DFT results

crystal, space group, system, method, remark, result
hydroxyl-covered monoclinic HfO2(-111) with OH densities of 2.3 nm⁻² (terminal) and 2.3 nm⁻² (bridging), -, "surface O atom (bonded to Hf, and to Si of the adsorbate; level with the adsorbate-free surface's top heavy atom) beside the adsorbed product of the step O-SiH2(NHtBu)* + H2O → O-SiH2(OH)* + tBuNH2 (earlier: SiH2(NHtBu)2 binds at O-H and loses NHtBu as tBuNH2), adsorbate coverage of 0.76 per nm²", r2SCAN ΔSCF on r2SCAN+rVV10 geometries, "its lab check passed, but had no case like this; the product may have lower forms", "core-level O 1s binding energy (from the vacuum level of the adsorbate-free surface, calibrated to one measured line) 535.36 eV; core-level O 1s binding-energy shift (relative to the substrate's own line) 0.15 eV; initial-state part of the O 1s shift (relative to the substrate's own line) -0.49 eV; final-state (screening) part of the O 1s shift (relative to the substrate's own line) 0.64 eV"
Al3Hf, I4/mmm, "single additional Cl atom, on the Al sublattice, displacing the host Al, D0_22 type", r2SCAN, -, relaxation volume (256-site supercell) 18.8 Å³; distance from the defect atom to the nearest Hf atom 2.63 Å